First-principles data

r²SCAN+D3(BJ) gives NbSnS₂Se₂ (Cm, #8) (+3.6% shear, axes [010] and [100]) an average nearest-neighbour interatomic distance of 2.487 angstrom, a minimum distance from Se to its nearest neighbors of 2.528 angstrom and a longest Se–X distance (X = first-shell neighbor) of 2.784 angstrom. DFT-PBEsol predicts that Mn₂CoPd (P4/mmm, #123) (uniaxial [001] strain of +2%, laterally clamped) has an average nearest-neighbour interatomic distance of 2.533 angstrom, a minimum distance from Co to its nearest neighbors of 2.492 angstrom and a longest Co–X distance (X = first-shell neighbor) of 2.492 angstrom.